Simulation summary

Compound & Space group & System & Theory & Work function [eV] \\
\hline
Ca$_{3}$Cu$_{4}$Si$_{4}$ & Immm & (010) slab, top layer Ca$_{3}$Cu$_{4}$Si$_{4}$, then Ca$_{3}$Cu$_{4}$Si$_{4}$ & r2SCAN & 3.92 \\
Ca$_{2}$PdAl$_{3}$ & P6$_{3}$/mmc & (10-11) slab, top layer Al, then Pd & r2SCAN & 3.66 \\
PbLa$_{3}$I$_{3}$ & I4$_{1}$32 & (110) slab, top layer half a plane of La$_{2}$I$_{4}$, then PbLa$_{3}$I$_{3}$ & r²SCAN+rVV10 & 2.90 \\
LuIr3B2 & P6/mmm & (10-10) surface, ending in B over 2 Ir & r2SCAN & 5.32 \\
Sr$_{5}$Al$_{9}$ & R-3m & (01-12) slab, top layer Al, then Sr & r2SCAN & 2.64 \\
Y$_{4}$GeS$_{3}$ & I4/mmm & (101) slab, top layer YS, then YGe & r2SCAN & 2.65 \\
ScRu$_{6}$P$_{4}$ & P-6m2 & (20-21) slab, top layer half a plane of P, then Ru & r2SCAN & 4.45 \\
BaLa$_{5}$Te$_{8}$ & I-4 & (110) slab, top layer half a plane of Ba, then Te & r²SCAN+rVV10 & 2.46 \\
ErMg$_{2}$ & P6$_{3}$/mmc & (0001) slab, top layer half a plane of Er, then Mg & r2SCAN & 3.51 \\
LaPd$_{2}$Si$_{2}$ & I4/mmm & (101) slab, top layer Pd, then Si & r2SCAN & 4.90 \\
Fe$_{7}$Al$_{12}$ & P-1 & (001) slab, top layer Al, then Al and Fe & r2SCAN & 4.52 \\
AgAsSeS & Pm & (001) slab, top layer Se, then As & r2SCAN & 5.34 \\